formula  system  theory  remark  Hf 4f7/2 core-level binding energy (CLBE, from the surface's pre-adsorption vacuum level, aligned to one measured peak) [eV]
hydroxylated m-HfO2(-111) with 2.3 terminal OH, 2.3 bridging OH and 2.3 H2O per nm²  surface Hf atom (bonded to 6 O, and to Cl of the adsorbate; 1.9 Å below the adsorbate-free surface's top heavy atom; one of 2 alike) beside reacted SiCl4 (split into Cl3Si (on Hf and O) and Cl (with no bond to the surface)), coverage 0.76 × 10¹⁴ cm⁻²  HSE06 ΔSCF on r2SCAN+rVV10 geometries  its lab check passed, but had no case like this; its calibration, in a metal, may not carry over; other products may be lower; less sure for a transition metal in a compound  21.11